First-principles data

crystal & space group & system & method & result \\
\hline
In2PAs & P-4m2 & -3% biaxial strain in the (001) plane & GFN1-xTB (tight binding) & lowest optical phonon at the zone centre (negative if imaginary) 22.74 cm⁻¹ \\
t-Te & - & shear strain of +2.25% between the [1-100] and [11-20] directions & PET-MAD-S 1.6+D3(BJ) (machine-learned potential) & energy relative to the unstrained cell 0.570 meV/atom; shear stress 0.206 GPa \\
orthorhombic Hf$_{3}$TiO$_{8}$ & Cmmm & - & DFT (PBEsol) & density 8.320 g/cm³; mean distance to the nearest neighbour 2.012 Å; lattice constant a 6.719 Å; lattice constant b 6.730 Å; lattice constant c 6.279 Å; mean distance from the Hf site to its 6 nearest neighbours 2.070 Å \\
fluorite-type NiSi$_{2}$ & - & - & r2SCAN+rVV10 & elastic constant C44 88.54 GPa \\